Simulation summary

[evGW0@r²SCAN] rhombohedral CuSr2O2I (No. 166), under biaxial strain of -1.6% in the (0001) plane: calculated smallest direct gap = 4.168 eV
[optB88-vdW] monoclinic YNa2AsO4 (No. 10): harmonic mean of the directional hole effective masses = 1.013 m_0
[DD-RSH-CAM] Rb2TaNbO6 (Imm2): calculated smallest direct gap = 4.778 eV
[OFR2] rhombohedral Cr4LaSe8 (No. 166), spin-paired calculation: atomic volume = 22 Å3/atom
[PET-MAD-S 1.6 (machine-learned potential)] monoclinic Ni6Ru2Si3Ge (No. 6), under biaxial strain of +1% in the (100) plane: elastic strain energy = 1.433 meV/atom, direction-averaged in-plane stress σip (positive for tension) = 1.975 GPa
[DFT-PBEsol] SrAuP (P-6m2): atomic volume = 22 Å3/atom
[DFT (LDA)] Zr2PtNiSi2 (R3m): formation energy per atom = -1.0 eV atom⁻¹
[DFT-PBEsol] MgCd5Se2Te4 (P3m1): bulk elastic modulus = 44 GPa
[HSE06@PBE] Zn2CdTe3 (Cmc21): calculated energy gap = 1.8 eV
[GW (G0W0 from PBE)] cubic tin dioxide (SnO2) (No. 227): calculated energy gap = 3.6 eV; vs lab value: SnO2 (P42/mnm): band gap 3.6 eV (bulk)
[DFT (r2SCAN)] monoclinic C2H4N2S2 (No. 14): average electron effective mass = 1.26 m_0
[mBJ] GeCO4 (I-4): median optical transition energy = 14.74 eV
[hybrid DFT (HSE06)] Mg2Zn3S2O3 (P1): unit cell dimension a = 4.965 Å, b-axis lattice constant = 5.971 Å, lattice constant c = 6.033 Å, mass per unit volume = 3.976 g/cm3, mean distance to the closest neighbouring atom = 2.054 Å
[DFT (r2SCAN)] monoclinic cesium monoantimonide (CsSb) (No. 14): formation energy per atom = -0.6 eV atom⁻¹
[r²SCAN+rVV10] orthorhombic GaAlS2Te (No. 25), [100], [001] shear strain component = +3% (remark: doubtful): average electron effective mass = 0.54 m_0
[hybrid DFT (HSE06)] WRuCo (P63/mmc): calculated energy gap = 0.0 eV